formula; symmetry; system; theory; remark; result
Ca4MnN8Ta3; R-3m; -; r2SCAN; -; "manganese electric field gradient (V_zz) 2.60 ×10²¹ V/m²; asymmetry parameter of the electric field gradient at Mn 0.00; magnitude of the Mn quadrupole coupling constant 20.8 MHz; frequency of the uppermost Mn NQR line 6.24 MHz; tantalum electric field gradient (V_zz) 13.5 ×10²¹ V/m²; asymmetry parameter of the electric field gradient at Ta 0.06"
As2Sn3Te6; P-3; -; HSE06; -; calculated E_gap 0.00 eV
AlHfRh4Zn2; P4/mmm; -; r2SCAN; -; "aluminum electric field gradient (V_zz) 0.11 ×10²¹ V/m²; asymmetry parameter of the electric field gradient at Al 0.00; magnitude of the Al quadrupole coupling constant 0.399 MHz; frequency of the uppermost Al NQR line 0.120 MHz"
CuGe4Hf2; Cmcm; -; r2SCAN; -; Fermi-level DOS including spin-orbit effects 0.26 per eV per atom
EuCu4P3; P4/mmm; -; r2SCAN; -; "single-crystal elastic constant C11 199 GPa; single-crystal elastic constant C12 49.9 GPa; single-crystal elastic constant C13 82.3 GPa; single-crystal elastic constant C33 173 GPa; single-crystal elastic constant C44 68.9 GPa; single-crystal elastic constant C66 38.7 GPa"
Hf3Ti2As3; P63/mcm; -; r2SCAN; -; "5d-projected local density of states at the Fermi level per eV per hafnium atom 1.19; 3d-projected local density of states at the Fermi level per eV per titanium atom 1.09; 4s-projected local density of states at the Fermi level per eV per arsenic atom 0.025; 4p-projected local density of states at the Fermi level per eV per arsenic atom 0.095"
F5LaSn; C2/c; -; r2SCAN; -; "band gap pressure coefficient 70.5 meV/GPa; calculated derivative of the band gap with respect to ln V -0.74 eV; calculated direct band gap deformation potential ∂E_g,dir/∂ln V -1.00 eV; K 10.4 GPa"
Sb5Sc4Zr; Immm; Mössbauer signal from 121Sb nuclei; r2SCAN+rVV10; -; mean isomer shift δ with respect to InSb 1.40 mm/s
BBa2PPt6; R-3m; -; r2SCAN; -; "unscreened free-carrier plasma energy ħω_p 2.25 eV; lowest bare plasma energy over all polarisations 1.53 eV; energy of the lowest plasmon mode 11.98 eV; total solar absorptance of an opaque surface 46 %; luminous transmittance of a 10 nm thick film 25 %; hyperbolic bandwidth 0.00 eV"
DyGaPt; Pnma; -; r2SCAN; -; "volume-specific absorption cross-section σ_abs/V of a small sphere in H₂O (400–700 nm) 21 μm²/μm³; volume-specific absorption cross-section σ_abs/V of a small sphere in H₂O (700–1350 nm) 6.3 μm²/μm³"
AgRh2Zn3; Cmmm; -; r2SCAN; -; B_0 163 GPa
Co4FeNi7; P-1; -; r2SCAN; -; "single-crystal elastic constant C44 102 GPa; single-crystal elastic constant C55 77.8 GPa; single-crystal elastic constant C66 127 GPa; single-crystal elastic constant C14 -3.4 GPa; single-crystal elastic constant C15 -41.6 GPa; single-crystal elastic constant C16 -0.8 GPa"
BaSrZn2Si2; P-3m1; -; r2SCAN; -; "barium electric field gradient (V_zz) -7.44 ×10²¹ V/m²; asymmetry parameter of the electric field gradient at Ba 0.00; magnitude of the Ba quadrupole coupling constant 42.4 MHz; frequency of the uppermost Ba NQR line 21.2 MHz; strontium electric field gradient (V_zz) -1.31 ×10²¹ V/m²; asymmetry parameter of the electric field gradient at Sr 0.00"
F8Fe2Zr; C2/m; -; r2SCAN+U; -; "single-crystal elastic constant C44 15.9 GPa; single-crystal elastic constant C55 12.1 GPa; single-crystal elastic constant C66 10.8 GPa; single-crystal elastic constant C15 -25.0 GPa; single-crystal elastic constant C25 -3.6 GPa; single-crystal elastic constant C35 -11.7 GPa"
CdO8TeZr2; Cmmm; -; r2SCAN shifted to the HSE06 gap; -; "direct absorption edge (α = 1 μm⁻¹) 4.66 eV; calculated absorption onset relative to the band gap 0.86 eV; direct absorption edge (α = 10 μm⁻¹) 5.07 eV; absorption coefficient at 589 nm from direct transitions 0.00 per μm; ideal solar cell efficiency η (thickness L = 0.5 μm, direct absorption) 0.0 %"
Ag3Sr3Zn8; Immm; -; r2SCAN; -; "single-crystal elastic constant C44 23.5 GPa; single-crystal elastic constant C55 19.7 GPa; single-crystal elastic constant C66 33.5 GPa"
AgPd2Te3; P-3m1; -; r2SCAN; -; "average Bader volume of Ag 21.5 Å³; average Bader volume of Pd 19.2 Å³; average Bader volume of Te 28.6 Å³"
IrLaO5; P-1; -; r2SCAN; -; atomic volume 14.7 Å3/atom
NiRhScSi3; I4/mmm; -; r2SCAN; metallic, and in good metals electrons carry most of the heat; "electron thermal conductivity k_e at 300 K (WF law) 19 W/mK; ratio of bulk to shear moduli (K/G) 1.77; v_l 7.20 km/s; sound velocity v_T (shear mode) 4.09 km/s; average acoustic velocity 4.54 km/s; θ_Debye 550 K; amorphous limit of the lattice thermal conductivity 1.4 W/mK"
C8H12FeKN8; C2/c; -; r2SCAN+rVV10 shifted to the HSE06 gap; -; "principal refractive index at 589 nm (49° from a) 1.63; n (λ = 589 nm, E at 31° to c) 1.65; refractive index n_b at 589 nm 1.65"
CoRhPt; I4mm; -; r2SCAN; -; "shear modulus 111 GPa; modulus of elasticity in tension 288 GPa; Poisson ratio (ν) 0.30; mass density 14.6 g cm⁻³; K 238 GPa; universal anisotropy factor A_U 0.56"
B4Fe2Mo; Immm; -; r2SCAN; -; net magnetic moment μ 0.00 μB per atom
AlNi6Sb; P4/mmm; -; r2SCAN; -; "number of electrons in occupied 3d states per Ni atom 8.9; Ni 3d-band center vs. E_F (occupied states) -1.98 eV; number of electrons in occupied 3p states per Al atom 2.4; Al 3p-band center vs. E_F (occupied states) -4.29 eV; number of electrons in occupied 5s states per Sb atom 1.6; Sb 5s-band center vs. E_F (occupied states) -10.91 eV"
BaIn4F12; Im-3m; -; r2SCAN; -; "ε_2^inter(0.5 eV) 9.5; ε_2^inter(0.75 eV) 2.1; ε_2^inter(1 eV) 0.72; ε_2^inter(1.25 eV) 0.34; ε_2^inter(1.5 eV) 0.18; ε_2^inter(2 eV) 0.07"
U(PO4)F; Pnma; -; r2SCAN+U; -; valence-band separation E_v1 − E_v2 within the VBM spin channel 0.00 eV
KMo2O8Sb; P-1; -; r2SCAN; -; B_0 29 GPa
Cu2F7RbTl2; I4/mmm; -; r2SCAN; -; ΔH_f -2.08 eV/atom
MgPd8V2; C2/m; -; r2SCAN; -; maximum ρλ over the transport axes 23.9 ×10⁻¹⁶ Ω m²
ORb6S6Si2; P2_1/c; -; r2SCAN+rVV10; -; "⟨q_Bader⟩(Rb) 0.81 e; ⟨q_Bader⟩(Si) 2.88 e; ⟨q_Bader⟩(O) -1.72 e; ⟨q_Bader⟩(S) -1.49 e"
Cu2NpS5Sr2; C2/m; -; r2SCAN; -; ΔH_f -1.69 eV/atom
MnAgAuZn; F-43m; -; r2SCAN; -; "colour parameter L* 87; CIE a* 2; yellowness (b*) 32; C* (CIELAB color) 33"
RuSe6Ti3; R-3; -; r2SCAN; -; "ruthenium electric field gradient (V_zz) 1.51 ×10²¹ V/m²; asymmetry parameter of the electric field gradient at Ru 0.00; magnitude of the Ru quadrupole coupling constant 16.8 MHz; frequency of the uppermost Ru NQR line 5.05 MHz; selenium electric field gradient (V_zz) 9.69 ×10²¹ V/m²; asymmetry parameter of the electric field gradient at Se 0.29"